Computed values

At the r2SCAN meta-GGA level, EuLiO8W2 (P2/c) shows a nearest neighbours (W–O) of 1.77 Å, a nearest neighbours (Li–O) of 2.03 Å and a nearest neighbours (Eu–O) of 2.28 Å.